Simulation summary

Cl-on-Ru substitutional defect at a CsCl-type RuAl Σ5 (310)[001] symmetric tilt CSL boundary, segregant areal density 1.18 nm^-2
functional: PBEsol
remark: not checked against measurements
segregation energy relative to the equivalent site in bulk RuAl (negative if bound), most stable site: -1.78 eV